Computed values

HSE03 predicts that orthorhombic BaTiO3 (Amm2) (biaxially strained by +1% in the (001) plane) has a theoretical band gap of 3.52 eV. Experiment gives unstrained BaTiO3 (tetragonal perovskite) a band gap of 3.2 eV (approximate value).
GGA-PBEsol gives a sheet of VSe2 a work function of 5.04 eV.
GGA-PBEsol gives cubic Ba2TiMnO6 (Fm-3m) (remark: not the ground state) a bulk modulus of 180 GPa.
GGA-PBEsol predicts that trigonal Al6PAs2Sb3 (P3m1) (biaxially strained by +0.75% in the (0001) plane) has an electron effective mass of 0.23 electron masses.